At the r²SCAN on HSE06 geometries level, B on Si's site next to B on Si's site in 3C-SiC (F-43m) (3C polytype, charge -1, spin 1/2, about Cs symmetry, nucleus: C with 1 B at 1.79 Å and 3 Si at 1.88 Å, 2.72 Å from the atom with the most spin) (remark: in a test radical the isotropic part was over 25% off the all-electron value) shows an isotropic ¹³C hyperfine coupling a of 49.8 MHz and an axial ¹³C hyperfine coupling b (A∥ = a + 2b) of 6.85 MHz.